Computed values

Compound  Space group  Method  Result
Fe3Al4Ge  P4/nmm  r2SCAN  E_form -0.15 eV/atom
cubic SrVO3  Pm-3m  PBEsol+DMFT at 600 K  magnetic-ion share of the DMFT DOS at the gap edge where that share is smaller (0 if gapless or if a wide band sets the gap) 0.00 %
ScAlZrSe5  Pnma  r2SCAN+rVV10  volume 26.6 Å³/atom
CsRb2AuPb2Sn2  Pmmn  r2SCAN+rVV10  net magnetization 0.00 μ_B/atom